Simulation summary

formula  case  method  remark  modification-induced vacuum level shift, measured against the potential deep inside the slab [eV]
initially bare α-Al2O3(1-102), after replacing 1.6 O per nm² by S  cell area 1.22 nm²  rev-vdW-DF2//r2SCAN+rVV10  -  0.67
HCl-covered Ge(110):H (one H atop each top-layer Ge atom, 4.4 adsorbed HCl per nm²)  cell area 1.36 nm²  r2SCAN+rVV10  a rebuilt layer, which a real surface needn't reach; this method missed its lab check on level shifts  0.98
GaN(10-10) slab, initially bare, with Cl surface coverage of 12.2 atoms per square nanometre  cell area 0.99 nm²  rev-vdW-DF2//r2SCAN+rVV10  a rebuilt layer, which a real surface needn't reach  1.61
bare buckled-dimer Si(100), p(2×2) cell, following fluorine adsorption to 13.5 × 10¹⁴ cm⁻²  cell area 1.18 nm²  HSE06//r2SCAN+rVV10  a rebuilt layer, which a real surface needn't reach; r2SCAN+rVV10 missed its lab check on level shifts  1.22